Simulation summary

Calculations on the (010) surface of CaP4 [P21/c] (10.3 Å film) with DFT-LDA yield an electron affinity χ of 3.8 eV.